Simulation summary

Si₂P₂S (#36) by HSEsol -> volume 19.6 A^3/atom
Sn₃TlAuK₄ (#9) by r²SCAN -> volume 38.0 A^3/atom